B1WC predicts that PbCdKCs (space group Ama2) has a theoretical band gap of 0.8 eV.
PBEsol+SOC gives EuCuSF (space group P4/nmm) a largest spin moment on one atom of 6.579 μB and a largest orbital moment on one atom, in size of 0.113 μB.
PET-OMAD-S+D3(BJ) (machine-learned potential) gives InBiS3 (space group Cmc2_1) (remark: without LO-TO splitting) a highest zone-center phonon of 337 cm⁻¹.
PET-OMat-S (machine-learned potential) gives OsCoBa2O6 (space group P4/mmm) (P4/mmm site ordering, fraction of unlike pairs = 67%) an energy relative to the Fm-3m order of 51.80 meV/atom.
DFT (LDA) predicts that Sn2As2Se (space group R-3m) (remark: doubtful: it includes the strain energy of another functional's geometry) has a formation energy of 0.0 eV per atom.
DFT-PBEsol gives Zn3SbI3 (space group Pm) a lowest optical phonon at the zone centre (negative if imaginary) of 30.01 cm⁻¹.
PET-OMAD-S (machine-learned potential) gives VNb2Ta2N5 (space group P-6m2) (under biaxial strain of -3% in the (0001) plane) a volume of 10 Å³ per atom.
PBEsol+DMFT predicts that D019 InNi3 has a largest lasting moment of a d shell in the paramagnet of 0.181 μB, a largest instantaneous moment of a d shell of 1.003 μB and a mass enhancement of the quasiparticles of 1.872.
DFT (LDA) gives RuCo5MoTa (space group P4/mmm) a density of states within about 0.2 eV of the Fermi level of 0.983 states/eV per atom.
hybrid DFT (HSE06) gives KRbS (space group Pnma) (remark: doubtful: it includes the strain energy of another functional's geometry) a formation energy of -1.1 eV per atom.
DFT-PBEsol predicts that BiSr2I (space group R-3m) (remark: doubtful) has a mean electronic relative permittivity of 7.594 and a long-wavelength refractive index (mean over directions) of 2.756.
DFT-PBEsol gives MnRhGa (space group Pnma) (remark: not the ground state) a theoretical band gap of 0.0 eV.
SG4 gives Hg5S2Te3 (space group I-4m2) a volume of 31 Å³ per atom.
hybrid DFT (HSE06) predicts that In4Ni3Pt2 (space group P3m1) has a density of states within about 0.2 eV of the Fermi level of 0.366 states/eV per atom.
DFT (LDA) predicts that Ca4PdS6 (space group R-3c) (remark: doubtful: it includes the strain energy of another functional's geometry) has a formation energy of -1.9 eV per atom.
DFT-PBE predicts that DyFe3Al2 (space group P6/mmm) has a lattice constant a of 8.891 Å and a lattice constant c of 4.064 Å.